Simulation summary

When CdZr (#129) (r2SCAN structure) is calculated with r2SCAN with spin–orbit coupling, the Sharvin conductance per unit area through the (001) plane is 0.363 ×10¹⁵ S/m², the Sharvin conductance per unit area through the (100) plane is 0.593 ×10¹⁵ S/m², the Sharvin conductance per unit area through the (110) plane is 0.630 ×10¹⁵ S/m², the Sharvin conductance per unit area through the (101) plane is 0.584 ×10¹⁵ S/m² and the Sharvin conductance per unit area through the (111) plane is 0.626 ×10¹⁵ S/m². We ran LAK on CuGe2La (#63) (r2SCAN structure, axes c < a < b) and found that its Sharvin conductance per unit area through the (111) plane is 0.306 ×10¹⁵ S/m². When HgPd (#198) (r2SCAN structure) is calculated with r²SCAN, the Sharvin conductance per unit area through the (001) plane is 0.570 ×10¹⁵ S/m², the Sharvin conductance per unit area through the (110) plane is 0.574 ×10¹⁵ S/m² and the Sharvin conductance per unit area through the (111) plane is 0.579 ×10¹⁵ S/m². We ran LAK on bcc V (r2SCAN structure) and found that its Sharvin conductance per unit area through the (001) plane is 2.11 ×10¹⁵ S/m², its Sharvin conductance per unit area through the (110) plane is 2.02 ×10¹⁵ S/m² and its Sharvin conductance per unit area through the (111) plane is 2.03 ×10¹⁵ S/m². We ran HSE06 on ScPtSi (Pnma) (r2SCAN structure, axes b < a < c) and found that its Sharvin conductance per unit area through the (111) plane is 0.490 ×10¹⁵ S/m². When Au5Ca (#216) (r2SCAN structure) is calculated with r²SCAN, the Sharvin conductance per unit area through the (001) plane is 0.375 ×10¹⁵ S/m², the Sharvin conductance per unit area through the (110) plane is 0.379 ×10¹⁵ S/m² and the Sharvin conductance per unit area through the (111) plane is 0.381 ×10¹⁵ S/m². We ran PBEsol on Ni4ZnZr (#216) (r2SCAN structure) and found that its Sharvin conductance per unit area through the (001) plane is 0.428 ×10¹⁵ S/m², its Sharvin conductance per unit area through the (110) plane is 0.442 ×10¹⁵ S/m² and its Sharvin conductance per unit area through the (111) plane is 0.447 ×10¹⁵ S/m². When Td-IrNbTe4 (r2SCAN structure, axes a < b < c) is calculated with r2SCAN with spin–orbit coupling (remark: without dispersion, so weakly bound layers or chains may lie too far apart; its Fermi surface is small, so slight doping could change this greatly), the Sharvin conductance per unit area through the (001) plane is 0.0266 ×10¹⁵ S/m², the Sharvin conductance per unit area through the (100) plane is 0.0602 ×10¹⁵ S/m², the Sharvin conductance per unit area through the (010) plane is 0.0158 ×10¹⁵ S/m², the Sharvin conductance per unit area through the (110) plane is 0.0578 ×10¹⁵ S/m², the Sharvin conductance per unit area through the (101) plane is 0.0590 ×10¹⁵ S/m² and the Sharvin conductance per unit area through the (011) plane is 0.0228 ×10¹⁵ S/m². We ran r²SCAN on LuSn2Zn (#129) (r2SCAN structure) and found that its Sharvin conductance per unit area through the (001) plane is 0.413 ×10¹⁵ S/m², its Sharvin conductance per unit area through the (100) plane is 0.595 ×10¹⁵ S/m², its Sharvin conductance per unit area through the (110) plane is 0.551 ×10¹⁵ S/m², its Sharvin conductance per unit area through the (101) plane is 0.572 ×10¹⁵ S/m² and its Sharvin conductance per unit area through the (111) plane is 0.541 ×10¹⁵ S/m². When 1T-NiTe2 (r2SCAN structure) is calculated with PBEsol (remark: without dispersion, so weakly bound layers or chains may lie too far apart), the Sharvin conductance per unit area through the (0001) plane is 0.534 ×10¹⁵ S/m², the Sharvin conductance per unit area through the (10-10) plane is 0.556 ×10¹⁵ S/m², the Sharvin conductance per unit area through the (11-20) plane is 0.567 ×10¹⁵ S/m² and the Sharvin conductance per unit area through the (10-11) plane is 0.543 ×10¹⁵ S/m². We ran r²SCAN on D0a MoNi3 (r2SCAN structure, axes a < c < b) and found that its Sharvin conductance per unit area through the (111) plane is 0.692 ×10¹⁵ S/m². When Cr3Si-type Nb3Os (r2SCAN structure) is calculated with r²SCAN, the Sharvin conductance per unit area through the (001) plane is 0.644 ×10¹⁵ S/m², the Sharvin conductance per unit area through the (110) plane is 0.694 ×10¹⁵ S/m² and the Sharvin conductance per unit area through the (111) plane is 0.726 ×10¹⁵ S/m². When HNiZr (#63) (r2SCAN structure, axes a < c < b) is calculated with HSE06, the Sharvin conductance per unit area through the (001) plane is 0.773 ×10¹⁵ S/m², the Sharvin conductance per unit area through the (100) plane is 0.892 ×10¹⁵ S/m², the Sharvin conductance per unit area through the (010) plane is 0.358 ×10¹⁵ S/m², the Sharvin conductance per unit area through the (110) plane is 0.855 ×10¹⁵ S/m², the Sharvin conductance per unit area through the (101) plane is 0.844 ×10¹⁵ S/m² and the Sharvin conductance per unit area through the (011) plane is 0.735 ×10¹⁵ S/m². When Au2TiAl (Fm-3m) (r2SCAN structure) is calculated with HSE06 (remark: the lattice has imaginary phonons at 295 K in one or more functionals), the Sharvin conductance per unit area through the (001) plane is 0.527 ×10¹⁵ S/m², the Sharvin conductance per unit area through the (110) plane is 0.547 ×10¹⁵ S/m² and the Sharvin conductance per unit area through the (111) plane is 0.589 ×10¹⁵ S/m². When CaMgPd (#62) (r2SCAN structure, axes b < a < c) is calculated with r2SCAN with spin–orbit coupling, the Sharvin conductance per unit area through the (111) plane is 0.481 ×10¹⁵ S/m². When AgAlLi2 (#216) is calculated with PBEsol (remark: not checked against measurements), the Sharvin conductance per unit area through the (001) plane is 0.861 ×10¹⁵ S/m², the Sharvin conductance per unit area through the (110) plane is 0.838 ×10¹⁵ S/m², the Sharvin conductance per unit area through the (111) plane is 0.866 ×10¹⁵ S/m² and the orientation-averaged ballistic conductance per unit area is 0.855 ×10¹⁵ S/m². When CrB-type CaSi (#63) is calculated with HSE06 (remark: not checked against measurements), the Sharvin conductance per unit area through the (001) plane is 0.278 ×10¹⁵ S/m², the Sharvin conductance per unit area through the (100) plane is 0.222 ×10¹⁵ S/m², the Sharvin conductance per unit area through the (010) plane is 0.155 ×10¹⁵ S/m², the Sharvin conductance per unit area through the (110) plane is 0.221 ×10¹⁵ S/m², the Sharvin conductance per unit area through the (101) plane is 0.262 ×10¹⁵ S/m² and the Sharvin conductance per unit area through the (011) plane is 0.267 ×10¹⁵ S/m². When PVZr (#62) (r2SCAN structure, axes b < a < c) is calculated with LAK, the Sharvin conductance per unit area through the (111) plane is 0.309 ×10¹⁵ S/m². When Lu5In3 (P63/mcm) (r2SCAN structure) is calculated with r²SCAN (remark: a lower, magnetic state may exist), the Sharvin conductance per unit area through the (0001) plane is 0.311 ×10¹⁵ S/m², the Sharvin conductance per unit area through the (10-10) plane is 0.270 ×10¹⁵ S/m², the Sharvin conductance per unit area through the (11-20) plane is 0.280 ×10¹⁵ S/m² and the Sharvin conductance per unit area through the (10-11) plane is 0.309 ×10¹⁵ S/m². When δ′-Al3Li (Pm-3m) (r2SCAN structure) is calculated with r²SCAN, the Sharvin conductance per unit area through the (001) plane is 0.916 ×10¹⁵ S/m², the Sharvin conductance per unit area through the (110) plane is 0.923 ×10¹⁵ S/m² and the Sharvin conductance per unit area through the (111) plane is 0.900 ×10¹⁵ S/m². We ran HSE06 on IrGe (Pnma) (r2SCAN structure, axes b < a < c) and found that its Sharvin conductance per unit area through the (001) plane is 0.628 ×10¹⁵ S/m², its Sharvin conductance per unit area through the (100) plane is 0.464 ×10¹⁵ S/m², its Sharvin conductance per unit area through the (010) plane is 0.797 ×10¹⁵ S/m², its Sharvin conductance per unit area through the (110) plane is 0.737 ×10¹⁵ S/m², its Sharvin conductance per unit area through the (101) plane is 0.509 ×10¹⁵ S/m² and its Sharvin conductance per unit area through the (011) plane is 0.792 ×10¹⁵ S/m². We ran LAK on L12 Rh3Sc (r2SCAN structure) and found that its Sharvin conductance per unit area through the (001) plane is 1.00 ×10¹⁵ S/m², its Sharvin conductance per unit area through the (110) plane is 0.960 ×10¹⁵ S/m² and its Sharvin conductance per unit area through the (111) plane is 0.965 ×10¹⁵ S/m². When Li2AgSn (F-43m) is calculated with r2SCAN with spin–orbit coupling (remark: not checked against measurements), the Sharvin conductance per unit area through the (001) plane is 0.600 ×10¹⁵ S/m², the Sharvin conductance per unit area through the (110) plane is 0.601 ×10¹⁵ S/m², the Sharvin conductance per unit area through the (111) plane is 0.617 ×10¹⁵ S/m² and the orientation-averaged ballistic conductance per unit area is 0.606 ×10¹⁵ S/m². We ran LAK on delta-Ni2Si (remark: not checked against measurements) and found that its Sharvin conductance per unit area through the (001) plane is 0.592 ×10¹⁵ S/m², its Sharvin conductance per unit area through the (100) plane is 0.663 ×10¹⁵ S/m², its Sharvin conductance per unit area through the (010) plane is 0.624 ×10¹⁵ S/m², its Sharvin conductance per unit area through the (110) plane is 0.658 ×10¹⁵ S/m², its Sharvin conductance per unit area through the (101) plane is 0.667 ×10¹⁵ S/m² and its Sharvin conductance per unit area through the (011) plane is 0.621 ×10¹⁵ S/m². We ran r2SCAN with spin–orbit coupling on B2Li2Rh3 (#55) (r2SCAN structure, axes c < a < b) and found that its Sharvin conductance per unit area through the (001) plane is 0.385 ×10¹⁵ S/m², its Sharvin conductance per unit area through the (100) plane is 0.316 ×10¹⁵ S/m², its Sharvin conductance per unit area through the (010) plane is 0.280 ×10¹⁵ S/m², its Sharvin conductance per unit area through the (110) plane is 0.303 ×10¹⁵ S/m², its Sharvin conductance per unit area through the (101) plane is 0.363 ×10¹⁵ S/m² and its Sharvin conductance per unit area through the (011) plane is 0.372 ×10¹⁵ S/m². We ran r2SCAN with spin–orbit coupling on MAX-phase GaNTi2 (r2SCAN structure) and found that its Sharvin conductance per unit area through the (0001) plane is 0.466 ×10¹⁵ S/m², its Sharvin conductance per unit area through the (10-10) plane is 0.450 ×10¹⁵ S/m², its Sharvin conductance per unit area through the (11-20) plane is 0.446 ×10¹⁵ S/m² and its Sharvin conductance per unit area through the (10-11) plane is 0.467 ×10¹⁵ S/m². When As2Ni4Sc (#136) (r2SCAN structure) is calculated with LAK, the Sharvin conductance per unit area through the (001) plane is 0.592 ×10¹⁵ S/m², the Sharvin conductance per unit area through the (100) plane is 0.341 ×10¹⁵ S/m², the Sharvin conductance per unit area through the (110) plane is 0.359 ×10¹⁵ S/m², the Sharvin conductance per unit area through the (101) plane is 0.549 ×10¹⁵ S/m² and the Sharvin conductance per unit area through the (111) plane is 0.521 ×10¹⁵ S/m². We ran LAK on AgIn3Zr5 (#193) (r2SCAN structure) and found that its Sharvin conductance per unit area through the (0001) plane is 0.609 ×10¹⁵ S/m², its Sharvin conductance per unit area through the (10-10) plane is 0.283 ×10¹⁵ S/m², its Sharvin conductance per unit area through the (11-20) plane is 0.282 ×10¹⁵ S/m² and its Sharvin conductance per unit area through the (10-11) plane is 0.511 ×10¹⁵ S/m². When CaAuSn (Imm2) (r2SCAN structure, axes a < b < c) is calculated with LAK, the Sharvin conductance per unit area through the (001) plane is 0.205 ×10¹⁵ S/m², the Sharvin conductance per unit area through the (100) plane is 0.246 ×10¹⁵ S/m², the Sharvin conductance per unit area through the (010) plane is 0.358 ×10¹⁵ S/m², the Sharvin conductance per unit area through the (110) plane is 0.293 ×10¹⁵ S/m², the Sharvin conductance per unit area through the (101) plane is 0.232 ×10¹⁵ S/m² and the Sharvin conductance per unit area through the (011) plane is 0.317 ×10¹⁵ S/m². When Ni4Sn2Sr (#140) (r2SCAN structure) is calculated with HSE06, the Sharvin conductance per unit area through the (001) plane is 0.615 ×10¹⁵ S/m², the Sharvin conductance per unit area through the (100) plane is 0.413 ×10¹⁵ S/m², the Sharvin conductance per unit area through the (110) plane is 0.409 ×10¹⁵ S/m², the Sharvin conductance per unit area through the (101) plane is 0.568 ×10¹⁵ S/m² and the Sharvin conductance per unit area through the (111) plane is 0.524 ×10¹⁵ S/m². We ran r²SCAN on Be2Nb (#227) (r2SCAN structure) and found that its Sharvin conductance per unit area through the (001) plane is 0.390 ×10¹⁵ S/m², its Sharvin conductance per unit area through the (110) plane is 0.396 ×10¹⁵ S/m² and its Sharvin conductance per unit area through the (111) plane is 0.393 ×10¹⁵ S/m². When AlCTa2 MAX phase (#194) is calculated with r2SCAN with spin–orbit coupling (remark: not checked against measurements), the Sharvin conductance per unit area through the (0001) plane is 0.214 ×10¹⁵ S/m², the Sharvin conductance per unit area through the (10-10) plane is 0.622 ×10¹⁵ S/m², the Sharvin conductance per unit area through the (11-20) plane is 0.642 ×10¹⁵ S/m², the Sharvin conductance per unit area through the (10-11) plane is 0.614 ×10¹⁵ S/m² and the orientation-averaged ballistic conductance per unit area is 0.526 ×10¹⁵ S/m².